DFT results

LaRhPN (space group P4/nmm); r2SCAN; Fermi-level DOS projected onto La 5d orbitals (per eV per La atom) 0.46; Fermi-level DOS projected onto La 4f orbitals (per eV per La atom) 0.10; Fermi-level DOS projected onto Rh 4d orbitals (per eV per Rh atom) 0.79; Fermi-level DOS projected onto P 3p orbitals (per eV per P atom) 0.19; Fermi-level DOS projected onto N 2p orbitals (per eV per N atom) 0.068
CuZnGa4 (space group I4/mcm); r2SCAN; Fermi-level DOS projected onto Cu 3d orbitals (per eV per Cu atom) 0.070; Fermi-level DOS projected onto Zn 3d orbitals (per eV per Zn atom) 0.011; Fermi-level DOS projected onto Ga 4s orbitals (per eV per Ga atom) 0.084; Fermi-level DOS projected onto Ga 4p orbitals (per eV per Ga atom) 0.22
CaNi4Zn8 (space group I4/mmm); r2SCAN; Fermi-level DOS projected onto Ca 3d orbitals (per eV per Ca atom) 0.49; Fermi-level DOS projected onto Ni 3d orbitals (per eV per Ni atom) 0.51; Fermi-level DOS projected onto Zn 3d orbitals (per eV per Zn atom) 0.010
Ta4Cr3Fe (space group Pmmm); r2SCAN; Fermi-level DOS projected onto Ta 5d orbitals (per eV per Ta atom) 0.33; Fermi-level DOS projected onto Cr 3d orbitals (per eV per Cr atom) 0.80; Fermi-level DOS projected onto Fe 3d orbitals (per eV per Fe atom) 0.39
Ag2GaAl (space group R3m); r2SCAN; Fermi-level DOS projected onto Ag 4d orbitals (per eV per Ag atom) 0.058; Fermi-level DOS projected onto Ga 4s orbitals (per eV per Ga atom) 0.15; Fermi-level DOS projected onto Ga 4p orbitals (per eV per Ga atom) 0.29; Fermi-level DOS projected onto Al 3p orbitals (per eV per Al atom) 0.30
Sc4CuAl3 (space group P4/mmm); r2SCAN; Fermi-level DOS projected onto Sc 3d orbitals (per eV per Sc atom) 0.84; Fermi-level DOS projected onto Cu 3d orbitals (per eV per Cu atom) 0.19; Fermi-level DOS projected onto Al 3p orbitals (per eV per Al atom) 0.21
Tb11In6Ge4 (space group I4/mmm); r2SCAN; Fermi-level DOS projected onto Tb 5d orbitals (per eV per Tb atom) 0.47; Fermi-level DOS projected onto In 5s orbitals (per eV per In atom) 0.019; Fermi-level DOS projected onto In 5p orbitals (per eV per In atom) 0.39; Fermi-level DOS projected onto Ge 4s orbitals (per eV per Ge atom) 0.005; Fermi-level DOS projected onto Ge 4p orbitals (per eV per Ge atom) 0.13
Y3InO (space group C2/c); r2SCAN; Fermi-level DOS projected onto Y 4d orbitals (per eV per Y atom) 0.51; Fermi-level DOS projected onto In 5s orbitals (per eV per In atom) 0.013; Fermi-level DOS projected onto In 5p orbitals (per eV per In atom) 0.24; Fermi-level DOS projected onto O 2p orbitals (per eV per O atom) 0.038